Simulation summary

Within MACE-MPA-0 (machine-learned potential), MnNiSn4 (No. 97) is found to have an energy of mixing from NiSn2 and MnSn2 in the I4/mcm structure of 12.44 meV/atom.